At the LAK on r2SCAN geometries level, a Zn atom (bonded to 5 O; 2.83 Å from the defect) at interstitial H (charge +1; as a hydroxyl; nearest metals In at 2.6 Å, Zn at 2.6 Å, Ga at 2.7 Å, In at 2.8 Å and Zn at 2.8 Å) in low-density amorphous InGaZnO4 (5.24 g/cm³) (remark: such values missed their lab check; a learned potential made the glass) shows a ⁶⁷Zn quadrupolar coupling constant C_Q of 23.1 MHz.